Simulation summary

With LDA, we obtain for NiCu2Zn3(110) surface (P4/mmm, tetragonal) (thickness t = 3.7 Å) a surface formation energy of 2.3 J/m². With PBEsol, we obtain for WMo2O6(100) surface (P42/mnm, tetragonal) (thickness t = 7.4 Å) a surface formation energy of 1.6 J/m². Calculations on CrWCN(11-20) surface (P3m1, trigonal) (thickness t = 5.6 Å) with HSE06 (remark: doubtful: it includes the strain energy of another functional's geometry) yield a surface formation energy of 3.1 J/m². With r2SCAN+SOC, we obtain for BaAg2SnS2Se2(100) surface (C2, monoclinic) (thickness t = 4.1 Å) (remark: doubtful: it includes the strain energy of another functional's geometry) a surface formation energy of 0.3 J/m². With HSE06, we obtain for Ti6C5O(010) surface (C2/m, monoclinic) (thickness t = 13.6 Å) (remark: doubtful: it includes the strain energy of another functional's geometry) a surface formation energy of 4.4 J/m². With HSEsol, we obtain for Ta4Ru3Al(110) surface (P4/mmm, tetragonal) (thickness t = 8.5 Å) (remark: doubtful: it includes the strain energy of another functional's geometry) a surface formation energy of 2.3 J/m². Calculations on Rh6CoPt2(100) surface (C2/m, monoclinic) (thickness t = 10.8 Å) with MACE-MPA-0 (machine-learned potential) yield a surface formation energy of 2.5 J/m². Calculations on LaCuIrGe2(100) surface (I-4m2, tetragonal) (thickness t = 8.3 Å) with r²SCAN yield a surface formation energy of 1.2 J/m². Calculations on the (001) surface of ZrTa5Ru6 (P2/m) (20.4 Å film) with HSE06 (remark: doubtful: it includes the strain energy of another functional's geometry) yield a surface formation energy of 2.4 J/m². Calculations on TiMn2O6(10-10) surface (P-31m, trigonal) (thickness t = 16.5 Å) with PBEsol (remark: not the ground state) yield a surface formation energy of 1.9 J/m². Calculations on the (010) surface of FeTa2O6 (C2/m) (7.5 Å film) with r2SCAN+rVV10 (remark: doubtful: it includes the strain energy of another functional's geometry) yield a surface formation energy of 1.2 J/m². Calculations on the (100) surface of V2Pd (P4/nmm) (4.4 Å film) with r²SCAN yield a surface formation energy of 2.4 J/m². Calculations on VPd2Cu(110) surface (P4/mmm, tetragonal) (thickness t = 9.6 Å) with r²SCAN yield a surface formation energy of 1.9 J/m². Calculations on Cu2ZnSiSSe3(010) surface (Cm, monoclinic) (thickness t = 11.5 Å) with r²SCAN yield a surface formation energy of 0.6 J/m². With r2SCAN+rVV10, we obtain for Ca3CuN2O(110) surface (P4/mmm, tetragonal) (thickness t = 9.8 Å) a surface formation energy of 0.9 J/m². Calculations on Ta3W4Mo2(0001) surface (P-3m1, trigonal) (thickness t = 16.5 Å) with MACE-MPA-0 (machine-learned potential) yield a surface formation energy of 3.5 J/m².